| formula | case | theory | remark | mean bond distance of the stretching bonds [Å] |
|---|---|---|---|---|
| amorphous SiO2 with 4.1 OH per nm² | band of the antisymmetric C-H stretch of CH3 bonded to N (mixed with the symmetric C-H stretch of CH3 bonded to C; 7 modes per cell) at the reacting site after the step O-H* + Hf(NEtMe)4 → O-Hf(NEtMe)3* + HNEtMe, 1.5 nm² cell | rev-vdW-DF2 | one small patch, and a learned potential made the glass; the product may have lower forms | 1.106 |
| Si(100)-(2×1)-H phase with all dimers doubly occupied as H–Si–Si–H | band of the antisymmetric C-H stretch of CH3 bonded to C (2 modes per cell) at the reacting site after the step Si-H* + Si(nPr)Cl3 → Si-Si(nPr)Cl2* + HCl, 1.2 nm² surface cell | rev-vdW-DF2 | the product may have lower forms | 1.102 |
| (0001) surface of β-Si3N4 bearing 6.0 NH2 and 6.0 NH per square nanometer | band of the C-C stretch of CH3 bonded to C (mixed with the wag of CH2 bonded to C and Si; one mode per cell) at the reacting site after the step N-H* + Si(nPr)Cl3 → N-Si(nPr)Cl2* + HCl, 1.5 nm² surface cell | PBEsol | the product may have lower forms | 1.522 |